| compound | space group | case | theory | E_strained − E_unstrained [meV/atom] | mean biaxial stress (tension positive) [GPa] |
|---|---|---|---|---|---|
| W4BC | P2/c | -0.75% biaxial strain in the (100) plane | CHGNet 0.3.0 (machine-learned potential) | 0.716 | -1.136 |